Simulation summary

Calculations on the surface dissociation step CH3F* + * → CH3* + F* on Si/Ti-terminated Ti5Si3(0001) with rev-vdW-DF2 (remark: this method missed its lab check; the program warned about an electronic state) yield an intrinsic activation energy of the surface step, from the adsorbed reactant of 0.45 eV and a TS energy vs. gas-phase reactant of -0.13 eV.
With ωB97M-V//ωB97X-D3(BJ), we obtain for the gas-phase dissociative ionization e⁻ + BMe2(SiMe3) → BMe(SiMe3)⁺ + CH3 + 2 e⁻ (remark: not checked against measurements) a thermodynamic energy threshold E_thr at 0 K of 10.13 eV.
Calculations on Hf/Ru(0001) (single adatom, B step, triangular microfacet) with r2SCAN+rVV10 (remark: this method missed its lab check on barriers; the program warned about an electronic state; the slab's magnetism may be an artefact) yield a diffusion barrier for hops on the terrace above the step of 0.389 eV, an interlayer hopping barrier Ea, upper step edge → lower terrace of 1.087 eV, an energy barrier for an adatom at the upper step edge to descend by exchange with a step-edge atom of 0.623 eV and an Ehrlich–Schwoebel barrier for exchange (step-descent saddle energy minus terrace saddle energy) of 0.514 eV.
Calculations on Sn substituting for Ni at the Σ3 (111)[1-10] symmetric tilt grain boundary in NiAl with the CsCl structure (one solute atom per 0.57 nm²) with RPBE (remark: not checked against measurements) yield an E_seg,min (from a substitutional site in bulk NiAl, negative if bound) of -1.23 eV.
With ωB97M-V/SMD//B3LYP-D4, we obtain for the aqueous cleavage of the Si-Si bond of SiF3-SiH2CH3 (a cluster model of carbon-doped silicon) by water (3 further explicit waters, in pure water, associative path) (remark: this method missed its lab check; a lower path may exist) a gas-phase electronic contribution to ΔG‡ at 25 °C of 133.6 kJ/mol, an implicit-solvent correction to the activation free energy at 25 °C of -45.1 kJ/mol, a ΔZPVE term in ΔG‡ (25 °C) of -6.8 kJ/mol, a thermal enthalpy contribution to ΔG‡ at 25 °C of -1.6 kJ/mol and an entropy term (-TΔS) of the free energy barrier at 25 °C of 48.1 kJ/mol.
Calculations on Au on Si's site next to Ga on Si's site in diamond cubic Si (space group Fd-3m) (charge 0, spin 1, about C3v symmetry, nucleus: Si with 3 Si at 2.34 to 2.36 Å and 1 Au at 2.42 Å, 2.42 Å from the atom with the most spin, mean of 3 alike) with DFT-HSE06 (remark: the ground state is unsure) yield a ∫(ρ↑ − ρ↓) dV over the atom's Voronoi cell of 0.257 electrons, a spin-up minus spin-down s occupation in the atom's PAW sphere of 0.011 electrons, a p-orbital spin population in the atom's PAW sphere of 0.095 electrons and a d-orbital spin population in the atom's PAW sphere of 0.004 electrons.
Calculations on one NO molecule in TiSi2O6 (amorphous) (at one cell's bottleneck, in a ring of 3 Ti, 4 Si and 7 O atoms, centred 2.12 Å from the nearest atom of the undisturbed glass, closest contact O to O 2.47 Å) with r2SCAN+rVV10 (remark: not checked against measurements; a learned potential made the glass; the search can miss sites where the gas takes an electron or reacts; the top is approximate, as no saddle converged) yield a permeation barrier (highest point on the lowest-barrier path through the glass, relative to the free gas) of 0.77 eV, a diffusion barrier (highest point on the lowest-barrier path through the glass, relative to the lowest-energy site) of 1.27 eV and a ZPE correction to the permeation barrier of 0.05 eV.
Calculations on the band of the symmetric N-H stretch of weakly hydrogen-bonded NH2 bonded to Hf (one mode per cell) at the reacting site before the step N-H* + N-Hf(NH2)3* → (N)2Hf(NH2)2* + NH3 (earlier: HfCl4 binds at N-H and loses Cl as HCl, then NH3 replaces the grafted group's Cl with NH2, releasing HCl (three times)) on AlN(10-10), with one NH2 on each top Al and one H on each top N (0.9 nm² cell) with rev-vdW-DF2 (remark: not checked against measurements) yield an infrared intensity I⊥ (per cell, field perpendicular to the surface plane) of 0.1 km/mol.
Calculations on a shorted capacitor of wurtzite Al0.67Sc0.33N (0001) on Pt(111) and under Hf-ended HfN(111) (8 cation planes thick, ordered alloy with zigzag chains of the rarer cation, fcc Pt and rock-salt HfN strained to fit the film, abrupt single-domain model, polarized away from the top interface) with spin-polarized r2SCAN+rVV10 on geometries relaxed without spin (remark: the same calculation in HSE06 missed its lab check) yield an n-type Schottky barrier with polarisation pointing away from the interface of 0.90 eV, an electron Schottky barrier height with polarization pointing toward the interface of 2.26 eV, a hole Schottky barrier height with polarization pointing away from the interface of 2.51 eV and a Φp (P pointing toward the interface) of 1.14 eV.
With r2SCAN+rVV10//rev-vdW-DF2, we obtain for N2 adsorbed on the Ir(100) surface (remark: the same calculation in rev-vdW-DF2 missed its lab check) an adsorption energy, with more negative values meaning stronger binding of -0.82 eV and an energy of formation from NH3(g) and H2(g) of 1.17 eV.
With r2SCAN-D4//ωB97X-D3(BJ), we obtain for gas-phase electron-impact dissociative ionization of ZrCl3(hmds) to ZrCl3⁺ + hmds, with 2 electrons outgoing (hmds: bis(trimethylsilyl)amido) (remark: not checked against measurements) a thermodynamic energy threshold E_thr at 0 K of 12.20 eV.
Calculations on [TiCl3(OH)(H2O)2](aq) + e⁻ ⇌ [TiCl3(OH)(H2O)2]⁻(aq) with ωB97M-V/C-PCM//B3LYP-D4 with no outer waters and a literature proton hydration energy (remark: the same calculation in ωB97M-V/SMD missed its lab check) yield a standard half-cell reduction potential versus SHE of 0.58 V.
With DFT-HSE06, we obtain for F-decorated O vacancy near the interface of amorphous HfO2 on amorphous InGa3Zn2O8 (1.0 Å into the amorphous HfO2 from interface 1) (remark: one site in one model; includes a wider rearrangement of the stack; a lower structure may be missing; not checked against measurements) a binding energy relative to interstitial F 4.0 Å into amorphous HfO2, bound positive, Fermi level at the amorphous InGa3Zn2O8 valence band edge of 0.98 eV and a F binding energy relative to interstitial F 4.0 Å into a-HfO2, positive if bound, EF at midgap of a-InGa3Zn2O8 of 0.98 eV.
Calculations on an isolated slab with 8 metal-atom layers built from bulk ferroelectric Pca21 Hf0.5Zr0.5O2 in the (101) orientation (polar axis c, Hf and Zr in alternate planes, with 1 × (O added as a peroxide) on each face per 37 Å² cell) with r2SCAN+rVV10 (remark: the same calculation in HSE06 missed its lab check; it may have no barrier to the lower form; only metastable; the k-mesh can miss a band edge) yield a bulk-based ionization potential (IP) of the positive polar face of 6.29 eV and a bulk-based ionization potential (IP) of the negative polar face of 8.51 eV.
With DFT-r2SCAN, we obtain for an O atom (neighbours Ga at 1.82 Å (which has 4 O), Zn at 1.93 Å (3 O), Zn at 1.95 Å (4 O); 3.51 Å from the defect) at an O vacancy holding one H (charge 0; as H on metal; the missing O was bonded to 4 Zn; nearest metals Zn at 2.0 Å, Zn at 2.0 Å, Zn at 2.1 Å, Zn at 2.3 Å and Zn at 3.5 Å) in amorphous Ga-Zn mixed oxide with a molar Ga-to-Zn ratio of 1:5 (remark: not checked against measurements; a learned potential made the glass; it may ionize in a larger cell; this form is never the stable one in HSE06) a ¹⁷O isotropic hyperfine coupling constant of -66.3 MHz, a smallest-magnitude ¹⁷O A-tensor principal component of -56.5 MHz, an intermediate-magnitude principal value of the ¹⁷O hyperfine tensor of -56.8 MHz and a principal ¹⁷O hyperfine coupling constant of largest magnitude of -85.6 MHz.
Calculations on the band of the twist of CH2 bonded to C and N (mixed with the rock of CH3 bonded to C; the lower in wavenumber of 2 such; one mode per cell) at the reacting site before the step O-H* + (O)2Hf(NEtMe)2* → (O)3Hf(NEtMe)* + HNEtMe (earlier: Hf(NEtMe)4 binds at O-H and loses NEtMe as HNEtMe, then the grafted group loses NEtMe as HNEtMe to another O-H) on amorphous SiO2 surface model (OH coverage = 4.1 nm⁻²) (1.5 nm² cell) with rev-vdW-DF2 (remark: such values missed their lab check in r2SCAN+rVV10; one small patch, and a learned potential made the glass) yield a harmonic frequency ω of 1250 1/cm.